Simulation summary

Compound  Case  Theory  Remark  Result
amorphous SiO2 with 4.1 OH per nm²  reaction O-[C4H12NSi]* + AlMe2(OiPr) → O-AlMe(OiPr)* + [C4H12NSi]Me (AlMe2(OiPr) = isopropoxodimethylaluminium) at a full inhibitor layer of bis(dimethylamino)dimethylsilane (bound by SiMe2(NMe2)2 + H* → SiC4H12N* + C2H7N; 2.1 per nm²), 1.45 nm² cell, gas at 10 Pa  transition-state theory on ωB97M-V//r2SCAN+rVV10  not checked against measurements; one patch of a glass that a learned potential made; the slab has a lower form; with estimated vibrations  log10(r_net / s⁻¹) per site at 150 °C, competing reactions neglected -11.9; log10(r_net / s⁻¹) per site at 250 °C, competing reactions neglected -10.0; log10(r_net / s⁻¹) per site at 350 °C, competing reactions neglected -8.9
clean Cu(111) surface  reaction IiPr → C9H15N2* + H* (by C-H scission; IiPr = 1,3-diisopropylimidazol-2-ylidene), lateral cell area 1.48 nm², under 10 Pa of gas  transition-state theory on rev-vdW-DF2//r2SCAN+rVV10  this method missed its lab check on sticking probabilities; assumes that the H is carried off  log10(r_net / s⁻¹) per site at 150 °C, competing reactions neglected -2.9; log10(r_net / s⁻¹) per site at 250 °C, competing reactions neglected 0.1; log10(r_net / s⁻¹) per site at 350 °C, competing reactions neglected 2.1; log10(r_net / s⁻¹) per site at 450 °C, competing reactions neglected 2.9
hydroxylated monoclinic ZrO2(-111), with 4.5 bridging OH per nm²  reaction O-H* + Ru(EtCp)2 → O-Ru(EtCp)* + EtCpH (Ru(EtCp)2 = bis(ethylcyclopentadienyl)ruthenium) at a full inhibitor layer of aniline (bound by aniline + OH* → C6H6N* + H2O; 2.3 per nm²), less one molecule per cell,, 1.33 nm² cell, gas at 10 Pa  transition-state theory on HSE06-D3(BJ)//r2SCAN+rVV10  not checked against measurements; an unconfirmed saddle; the separated products may be too high; with estimated vibrations  log10(r_net / s⁻¹) per site at 150 °C, competing reactions neglected -17.2; log10(r_net / s⁻¹) per site at 250 °C, competing reactions neglected -12.8; log10(r_net / s⁻¹) per site at 350 °C, competing reactions neglected -11.0
bare Mo(110)  reaction [C4H9S]* + MoOF4 → F* + [C4H9S]MoOF3* at a full inhibitor layer of butanethiol (bound by BuSH → C4H9S* + ½ H2; 5.9 per nm²), less one molecule per cell,, 1.54 nm² cell, gas at 10 Pa  transition-state theory on rev-vdW-DF2//r2SCAN+rVV10  not checked against measurements; a structure isn't fully relaxed; from a constrained structure, not a true saddle; its electronic state is in doubt; the adsorbed precursor is ionized, so this holds only at about one per cell; the top may be a constrained point on the way into the layer; with estimated vibrations  log10(r_net / s⁻¹) per site at 250 °C, competing reactions neglected 4.2; log10(r_net / s⁻¹) per site at 400 °C, competing reactions neglected 4.2; log10(r_net / s⁻¹) per site at 550 °C, competing reactions neglected 3.8
bare TiN(100) surface  reaction WCl5 → WCl4* + Cl* at a full inhibitor layer of acetylacetone (enol) (bound by Hacac → C5H7O2* + ½ H2; 3.4 per nm²), lateral cell area 1.78 nm², under 10 Pa of gas  transition-state theory on optB88-vdW//r2SCAN+rVV10  not checked against measurements; each molecule is taken to wait as the bound ion; the adsorbed precursor is ionized, so this holds only at about one per cell; the product can fall back, so it assumes a further step that takes 1 s; with estimated vibrations  log10(r_net / s⁻¹) per site at 250 °C, competing reactions neglected -10.4; log10(r_net / s⁻¹) per site at 400 °C, competing reactions neglected -10.2; log10(r_net / s⁻¹) per site at 550 °C, competing reactions neglected -11.0
clean Ru(0001) surface  reaction HfCp(NMe2)3 → Hf(C5H5)(NMe2)2* + NMe2* (HfCp(NMe2)3 = (cyclopentadienyl)tris(dimethylamido)hafnium) at a full inhibitor layer of benzenethiol (bound by PhSH → C6H5* + S* + ½ H2; 1.9 per nm²), lateral cell area 1.57 nm², under 10 Pa of gas  transition-state theory on rev-vdW-DF2//r2SCAN+rVV10  not checked against measurements; from a constrained structure, not a true saddle; the inhibitors move aside, over an unknown barrier; the product can fall back, so it assumes a further step that takes 1 s; with estimated vibrations  log10(r_net / s⁻¹) per site at 150 °C, competing reactions neglected -21.1; log10(r_net / s⁻¹) per site at 250 °C, competing reactions neglected -20.9; log10(r_net / s⁻¹) per site at 350 °C, competing reactions neglected -20.8
bare W(110)  reaction [C3H9O3Si]* + Hf(NMe2)4 → NMe2* + [C3H9O3Si]Hf(NMe2)3* (Hf(NMe2)4 = tetrakis(dimethylamido)hafnium) at a full inhibitor layer of trimethoxy(phenyl)silane (bound by SiPh(OMe)3 → SiC9H13O3* + ½ H2; 1.3 per nm²), 1.48 nm² cell, gas at 10 Pa  transition-state theory on r2SCAN+rVV10  not checked against measurements; from a constrained structure, not a true saddle; the product can fall back, so it assumes a further step that takes 1 s; with estimated vibrations  log10(r_net / s⁻¹) per site at 150 °C, competing reactions neglected -6.9; log10(r_net / s⁻¹) per site at 250 °C, competing reactions neglected -6.9; log10(r_net / s⁻¹) per site at 350 °C, competing reactions neglected -7.6
amorphous HfO2 with 6.7 OH per nm²  reaction O-H* + Hf(MeCp)2Me(OMe) → O-Hf(MeCp)2(OMe)* + CH4 (Hf(MeCp)2Me(OMe) = methoxo(methyl)bis(methylcyclopentadienyl)hafnium) at a full inhibitor layer of trimethoxy(propyl)silane (bound by Si(nPr)(OMe)3 + H* → SiC5H13O2* + CH4O; 2.5 per nm²), less one molecule per cell,, 1.19 nm² cell, gas at 10 Pa  transition-state theory on r2SCAN+rVV10  not checked against measurements; a spectator ligand has slipped on or left its metal; one patch of a glass that a learned potential made; with estimated vibrations  log10(r_net / s⁻¹) per site at 150 °C, competing reactions neglected -15.9; log10(r_net / s⁻¹) per site at 250 °C, competing reactions neglected -13.8; log10(r_net / s⁻¹) per site at 350 °C, competing reactions neglected -12.4